Simulation summary

r²SCAN-L predicts that OZr3 (P6_322, hexagonal) has a density of states within about 0.2 eV of the Fermi level of 0.685 states/eV per atom.

optB86b-vdW+SOC gives Mg2Ti (P6/mmm, hexagonal) a density of states within about 0.2 eV of the Fermi level of 1.361 states/eV per atom.

HSE06 predicts that Al5AsN2P2 (R3m, rhombohedral) (-1% [1-100] uniaxial strain) has a density of states within about 0.2 eV of the Fermi level of 0.017 states/eV per atom, an energy relative to the unstrained cell of 0.656 meV/atom and a uniaxial stress, positive in tension of -1.320 GPa.

LDA gives Sc3RhGa2 (P4/mmm) a density of states within about 0.2 eV of the Fermi level of 0.496 states/eV per atom.

sX-LDA gives Al3CuIrMo3 (P3m1, trigonal) (remark: doubtful: the average over energy may be far from the value at the Fermi level itself, and can even change the other way) a density of states within about 0.2 eV of the Fermi level of 0.387 states/eV per atom.

PBEsol gives CaGaPt2Sr (Imm2, orthorhombic) a density of states within about 0.2 eV of the Fermi level of 0.403 states/eV per atom.

SCAN predicts that CNbTi (R3m, rhombohedral) has a density of states within about 0.2 eV of the Fermi level of 0.717 states/eV per atom and a mean Fermi velocity of 3.398 10⁵ m/s.

r²SCAN gives Al3Cu3NbTa (P4mm, tetragonal) ((001)-plane biaxial strain: +3%) a density of states within about 0.2 eV of the Fermi level of 0.526 states/eV per atom, an energy relative to the unstrained cell of 16.19 meV/atom and a mean in-plane stress, positive in tension of 5.449 GPa.

LDA predicts that RuTaW2 (C2/m, monoclinic) has a density of states within about 0.2 eV of the Fermi level of 0.756 states/eV per atom and a mean Fermi velocity of 4.784 10⁵ m/s.

optB86b-vdW gives HfMo3V2 (Cmmm, orthorhombic) a density of states within about 0.2 eV of the Fermi level of 1.025 states/eV per atom.

r²SCAN predicts that Ag5Cu (P4/mmm, tetragonal) has a density of states within about 0.2 eV of the Fermi level of 0.264 states/eV per atom, a Drude plasma energy (mean over directions) of 8.799 eV, a Drude plasma energy (in the basal plane) of 8.860 eV, a Drude plasma energy (along c) of 8.676 eV, a resistivity times mean free path, ρλ (mean over directions) of 8.823 10⁻¹⁶ Ω m² and a resistivity times mean free path, ρλ (in the basal plane) of 8.576 10⁻¹⁶ Ω m².

LDA gives rock-salt scandium monosulphide (Fm-3m, cubic) (+3.6% [110] uniaxial strain) a density of states within about 0.2 eV of the Fermi level of 0.480 states/eV per atom, a mean Fermi velocity of 7.601 10⁵ m/s, an energy relative to the unstrained cell of 8.772 meV/atom and a uniaxial stress, positive in tension of 4.630 GPa.

HSE06 gives Fe7Ga (Fm-3m) a density of states within about 0.2 eV of the Fermi level of 0.403 states/eV per atom, a spin polarisation near the Fermi level of -56.81 % and a largest spin moment on one atom of 3.120 μB.

TM gives AsLa4PSb2 (P2/m, monoclinic) (+0.5% [001] uniaxial strain) a density of states within about 0.2 eV of the Fermi level of 0.125 states/eV per atom.

LDA predicts that AgIn2Sb (Cm) has a density of states within about 0.2 eV of the Fermi level of 0.450 states/eV per atom.

r²SCAN gives N4NbTaV2 (Pmm2, orthorhombic) a density of states within about 0.2 eV of the Fermi level of 0.087 states/eV per atom.